When RbO2Cl (space group Cmcm) (-1% biaxial strain in the (001) plane) is calculated with r2SCAN+D4, the minimum optical phonon frequency ω$_{min}$ at the Γ point (imaginary modes negative) is 28.37 1/cm, the direction-averaged optical dielectric constant is 2.508 and the orientationally averaged refractive index in the long-wavelength limit is 1.584.